Computed values

The band of the Si-O stretch of OH bonded to Si (mixed with the motion of the slab's own bonds; one mode per cell) at the reacting site after the step O-HfBr3* + H2S → O-HfBr2(SH)* + HBr (earlier: HfBr4 binds at O-H and loses Br as HBr) on (101) surface of α-cristobalite SiO2 with 4.9 Q³ silanols/nm² (cell area 1.6 nm²) was studied in rev-vdW-DF2 (remark: the product may have lower forms), where its mean bond length ⟨r⟩ of the stretching bonds equals 1.628 angstrom.